Calculated properties

With hybrid DFT (HSE06), we obtain for KMn4NCl6 [Pma2] a largest atomic moment of 3.92 μB, a magnetisation of 0.00 T and a lead of parallel spins over the best other order of -137 meV per magnetic atom.

With r2SCAN+rVV10 with independent particles and HSE06's gap, at long wavelengths, we obtain for RhTe₆Cl₃ [R-3c] (gap: HSE06, wavelength: 589, thickness: 500) a long-wave refractive index by independent particles of 3.25 and a long-wave birefringence by independent particles of 0.207.

Calculations on YRh2B2 [Fddd] with DFT (r2SCAN) yield an energy of formation of -0.8 eV per atom.

Calculations on Cu2MgO4 [Fd-3m] with r2SCAN+rVV10 yield a volume of 10 Å³ per atom.

With hybrid DFT (HSE06), we obtain for SnCaBa [P4/nmm] a computed least direct gap of 0.65 eV.

Calculations on CrFeS₃ [C2/m] with DFT (r2SCAN) yield an energy of formation of -0.7 eV per atom.

With DFT (r2SCAN), we obtain for Fe₂MnCr₂B₂ [Amm2] a largest atomic moment of 3.04 μB, a magnetisation of 1.24 T, a size of the spin polarisation at Fermi level of 42 % and a lead of parallel spins over the best other order of 9 meV per magnetic atom.

With DFT (r2SCAN), we obtain for Ga₄Co [I4/mmm] a computed band gap of 0.0 eV.